{"compound": "entrance-channel complex of the gas-phase WH₂(O)Cl₂ + BH₃ → WH₃(O)Cl + BH₂Cl exchange reaction", "system": "spin-zero state", "method": "ωB97X-D3(BJ)", "MBO of the extra H–B bond between the two reactants": 0.54, "sum of Hirshfeld charges on the atoms of the first reactant [e]": 0.02}